[HSE12s] IrRh2Pt (R-3m), (11-20) surface, 5.4 Å film (remark: doubtful: it includes the strain energy of another functional's geometry): surface energy σ = 2.81 J m-2
[r²SCAN] trigonal Au7In6Sb2 (No. 164), neutral interstitial O atom, 45-site supercell, all Δμ = 0 relative to the elemental phases: defect formation enthalpy ΔHf = -1.55 eV
[r²SCAN] rhombohedral In3Te4 (No. 166), substitutional Sb impurity at the In site (site 1 of 2), substituted fraction x = 1/12 (remark: doubtful: it includes the strain energy of another functional's geometry): substitutional energy = 0.91 eV
[rev-vdW-DF2] rhombohedral Sb2SnTe4 (No. 166), substitutional Bi impurity at the Sn site, substituted fraction x = 1/4: substitutional energy = 0.63 eV
[r²SCAN] U2ReAl3 (P63/mmc) (remark: doubtful): volume = 18.7 Å^3/atom
[r²SCAN] RbNaPtAs2 (C2/c), neutral Li interstitial, 30-atom cell, from the pure elements: defect formation enthalpy ΔHf = 0.73 eV
[HSE] hexagonal Cu2In3Y3(10-10) surface (No. 189), film thickness 6.5 Å: vacuum work function = 3.34 eV
[r²SCAN] InGaAl2Sb4 (I-4): length of lattice vector a = 6.254 Å, c-axis length = 12.52 Å
[vdW-DF-C09] orthorhombic Bi4La5Sb (No. 71) (remark: doubtful: it includes the strain energy of another functional's geometry): enthalpy of formation = -1.08 eV per atom
[HSE] orthorhombic CNTa2 (No. 36), substitutional B impurity at the N site, substituted fraction x = 1/8: mean density of states in a window of roughly ±0.4 eV centred on EF = 0.477 states/eV per atom
[OFR2] 1T-Te2Zr, substitutional Sb impurity at the Zr site, substituted fraction x = 1/9 (remark: doubtful: it includes the strain energy of another functional's geometry): substitutional energy = 3.10 eV
[HSE] hexagonal CoNb(10-10) surface (No. 194), film thickness 12.9 Å: computed energy gap = 0.00 eV